Computed values

Eu₂Zn₂P₃ in No. 12
functional: r2SCAN
elastic constant C11: 129 GPa
elastic constant C12: 29.3 GPa
elastic constant C13: 34.7 GPa
elastic constant C22: 134 GPa
elastic constant C23: 48.8 GPa
elastic constant C33: 112 GPa

ZnAu₂(CN)₈·8H₂O in No. 2
functional: r2SCAN+rVV10
elastic constant C24: 1.9 GPa
elastic constant C25: -0.8 GPa
elastic constant C26: 2.2 GPa
elastic constant C34: 0.2 GPa
elastic constant C35: 12.8 GPa
elastic constant C36: 0.2 GPa

Ca₂ZnSi₂ in No. 12
functional: r2SCAN
elastic constant C44: 51.1 GPa
elastic constant C55: 46.4 GPa
elastic constant C66: 37.8 GPa
elastic constant C15: -11.2 GPa
elastic constant C25: 0.1 GPa
elastic constant C35: -24.6 GPa

MnGa₂TeS₃ in No. 1
functional: r2SCAN
elastic constant C11: 57.0 GPa
elastic constant C12: 29.2 GPa
elastic constant C13: 34.8 GPa
elastic constant C22: 61.1 GPa
elastic constant C23: 36.0 GPa
elastic constant C33: 61.2 GPa

La₉Bi₅O₅ in No. 85
functional: r2SCAN+rVV10
elastic constant C16: -16.7 GPa

HfTiIr6 in P4/mmm
functional: r2SCAN
elastic constant C11: 572 GPa
elastic constant C12: 119 GPa
elastic constant C13: 235 GPa
elastic constant C33: 464 GPa
elastic constant C44: 234 GPa
elastic constant C66: 116 GPa

Cu₃NbTe₂S₂ in No. 35
functional: r2SCAN
elastic constant C11: 98.0 GPa
elastic constant C12: 23.1 GPa
elastic constant C13: 19.7 GPa
elastic constant C22: 69.1 GPa
elastic constant C23: 15.9 GPa
elastic constant C33: 77.9 GPa

Ti₄NiPd in No. 123
functional: r2SCAN
elastic constant C11: 247 GPa
elastic constant C12: 90.4 GPa
elastic constant C13: 129 GPa
elastic constant C33: 178 GPa
elastic constant C44: 82.2 GPa
elastic constant C66: 62.4 GPa

CoMn₂(PO₄)₃ in No. 2
functional: r2SCAN+U
elastic constant C24: -6.8 GPa
elastic constant C25: 16.8 GPa
elastic constant C26: -7.1 GPa
elastic constant C34: -5.7 GPa
elastic constant C35: 15.3 GPa
elastic constant C36: 4.3 GPa

LaRhSiN in No. 129
functional: r2SCAN
elastic constant C11: 228 GPa
elastic constant C12: 114 GPa
elastic constant C13: 113 GPa
elastic constant C33: 315 GPa
elastic constant C44: 78.7 GPa
elastic constant C66: 101 GPa

Y₇Ni₃ in No. 186
functional: r2SCAN
elastic constant C11: 84.2 GPa
elastic constant C12: 46.9 GPa
elastic constant C13: 39.0 GPa
elastic constant C33: 77.5 GPa
elastic constant C44: 12.9 GPa

C₁₀H₁₀CoN₄O₄ in No. 14
functional: r2SCAN+rVV10
elastic constant C46: 1.3 GPa

CuInZrS₃ in No. 63
functional: r2SCAN
elastic constant C44: 7.4 GPa
elastic constant C55: 35.5 GPa
elastic constant C66: 17.9 GPa

C₂₈H₂₈CuN₂O₈ in No. 2
functional: r2SCAN+rVV10
elastic constant C44: 5.7 GPa
elastic constant C55: 4.4 GPa
elastic constant C66: 4.6 GPa
elastic constant C14: -3.0 GPa
elastic constant C15: -1.0 GPa
elastic constant C16: 2.6 GPa

Au3In2 in P-3m1
functional: r2SCAN
remark: elastically unstable
elastic constant C11: 109 GPa
elastic constant C12: 104 GPa
elastic constant C13: 67.8 GPa
elastic constant C33: 126 GPa
elastic constant C44: 25.2 GPa
elastic constant C14: -14.4 GPa

Sr₃Mg in No. 123
functional: r2SCAN
elastic constant C11: 25.0 GPa
elastic constant C12: 6.8 GPa
elastic constant C13: 12.3 GPa
elastic constant C33: 20.9 GPa
elastic constant C44: 11.9 GPa
elastic constant C66: 10.7 GPa

Fe₂P₃Se in No. 6
functional: r2SCAN
elastic constant C11: 351 GPa
elastic constant C12: 124 GPa
elastic constant C13: 60.9 GPa
elastic constant C22: 192 GPa
elastic constant C23: 44.3 GPa
elastic constant C33: 412 GPa

AgBiIn₄Se₈ in No. 160
functional: r2SCAN+rVV10
elastic constant C11: 83.6 GPa
elastic constant C12: 48.0 GPa
elastic constant C13: 45.9 GPa
elastic constant C33: 87.5 GPa
elastic constant C44: 12.2 GPa
elastic constant C14: 8.7 GPa

niobium diantimonide in No. 12
functional: r2SCAN
elastic constant C11: 245 GPa
elastic constant C12: 55.3 GPa
elastic constant C13: 42.9 GPa
elastic constant C22: 162 GPa
elastic constant C23: 64.2 GPa
elastic constant C33: 199 GPa

CuCr₂O₆ in No. 2
functional: r2SCAN+U
elastic constant C44: 49.2 GPa
elastic constant C55: 57.1 GPa
elastic constant C66: 27.8 GPa
elastic constant C14: 14.5 GPa
elastic constant C15: -30.0 GPa
elastic constant C16: 1.1 GPa

Y₆Ge₂SiSe₃ in No. 12
functional: r2SCAN+rVV10
elastic constant C46: -11.0 GPa

La₂ZnMoO₆ in No. 2
functional: r2SCAN+U
elastic constant C11: 222 GPa
elastic constant C12: 104 GPa
elastic constant C13: 134 GPa
elastic constant C22: 240 GPa
elastic constant C23: 125 GPa
elastic constant C33: 260 GPa

Y₂RuRhAl in No. 44
functional: r2SCAN
elastic constant C44: 18.7 GPa
elastic constant C55: 46.1 GPa
elastic constant C66: 41.0 GPa

Ba₃CuSb₂O₉ in No. 36
functional: r2SCAN
elastic constant C11: 228 GPa
elastic constant C12: 70.8 GPa
elastic constant C13: 66.8 GPa
elastic constant C22: 212 GPa
elastic constant C23: 66.5 GPa
elastic constant C33: 236 GPa

Ag₃AuTe₂ in No. 2
functional: r2SCAN+rVV10
elastic constant C24: -5.7 GPa
elastic constant C25: 0.9 GPa
elastic constant C26: 6.6 GPa
elastic constant C34: -5.9 GPa
elastic constant C35: 6.1 GPa
elastic constant C36: -2.9 GPa

MgNiW₂O₈ in No. 1
functional: r2SCAN+U
elastic constant C24: -9.9 GPa
elastic constant C25: -8.7 GPa
elastic constant C26: 7.9 GPa
elastic constant C34: -11.2 GPa
elastic constant C35: -9.4 GPa
elastic constant C36: -7.6 GPa

K2TeCl6 in P21/c
functional: r2SCAN+rVV10
elastic constant C11: 21.3 GPa
elastic constant C12: 11.7 GPa
elastic constant C13: 13.7 GPa
elastic constant C22: 15.1 GPa
elastic constant C23: 12.7 GPa
elastic constant C33: 23.9 GPa

BaYAuS3 in Cmcm
functional: r2SCAN
elastic constant C11: 116 GPa
elastic constant C12: 41.2 GPa
elastic constant C13: 19.2 GPa
elastic constant C22: 89.5 GPa
elastic constant C23: 29.5 GPa
elastic constant C33: 109 GPa

La3AsN in C2/m
functional: r2SCAN+rVV10
elastic constant C44: 29.8 GPa
elastic constant C55: 28.8 GPa
elastic constant C66: 19.0 GPa
elastic constant C15: 5.1 GPa
elastic constant C25: 4.4 GPa
elastic constant C35: -6.1 GPa

Pt₂VGe in No. 51
functional: r2SCAN
elastic constant C11: 347 GPa
elastic constant C12: 101 GPa
elastic constant C13: 186 GPa
elastic constant C22: 265 GPa
elastic constant C23: 100 GPa
elastic constant C33: 290 GPa

Ba₂IrCu in No. 160
functional: r2SCAN+rVV10
elastic constant C11: 70.4 GPa
elastic constant C12: 33.3 GPa
elastic constant C13: 6.2 GPa
elastic constant C33: 27.6 GPa
elastic constant C44: 1.2 GPa
elastic constant C14: 0.7 GPa

Sr4Pd in I4/mmm
functional: r2SCAN+rVV10
elastic constant C11: 37.4 GPa
elastic constant C12: 11.2 GPa
elastic constant C13: 8.4 GPa
elastic constant C33: 23.1 GPa
elastic constant C44: 10.0 GPa
elastic constant C66: 11.5 GPa